CoSiTi in P-62m, hexagonal was studied in PBEsol, where its room-temperature resistivity equals 98.0 uOhm cm.

AlCu2Ni in Pmm2, orthorhombic was studied in PBEsol, where its room-temperature resistivity equals 5.6 uOhm cm.

ordered SrAl0.5In1.5 in Cm, monoclinic was studied in r2SCAN, where its room-temperature resistivity equals 40.5 uOhm cm.

Hf2ZrTiSi2 in Fmm2 was studied in r2SCAN, where its room-temperature resistivity equals 25.7 uOhm cm.

MoP4Ta2Ti in P3m1, trigonal was studied in PBEsol (remark: doubtful), where its room-temperature resistivity equals 58.6 uOhm cm.

Within PBEsol, Al7Cu in Fmmm, orthorhombic (keeping the AgAl7 lattice) is found to have a room-temperature resistivity of 7.3 uOhm cm.

Within PBEsol, AsC2SiTi4 in P-6m2, hexagonal is found to have a room-temperature resistivity of 33.1 uOhm cm.

CaAuSi3 in I4mm (on the lattice of CaCuSi3) was studied in r2SCAN, where its room-temperature resistivity equals 18.3 uOhm cm.

Within PBEsol, BaLaSn2Zn2 in P-3m1, trigonal (keeping the BaSrZn2Sn2 lattice) is found to have a room-temperature resistivity of 102.9 uOhm cm.

Within PBEsol, Al3Ru3W2 in Amm2, orthorhombic (remark: doubtful) is found to have a room-temperature resistivity of 111.4 uOhm cm.

AlC2Zr5 in P-6m2, hexagonal was studied in PBEsol, where its room-temperature resistivity equals 42.7 uOhm cm.

In2ZnZr3 in P4/mmm, tetragonal was studied in PBEsol, where its room-temperature resistivity equals 26.8 uOhm cm.

MgLu3O in Pmmm (on the lattice of MgSc3O) was studied in PBEsol, where its room-temperature resistivity equals 26.9 uOhm cm.

Within PBEsol, NbRu4Y3 in P4/mmm, tetragonal is found to have a room-temperature resistivity of 8.0 uOhm cm.

Within PBEsol, Al2CuRh2 in P3m1, trigonal is found to have a room-temperature resistivity of 23.2 uOhm cm.

AgCuTi2 in P4mm, tetragonal was studied in PBEsol, where its room-temperature resistivity equals 18.0 uOhm cm.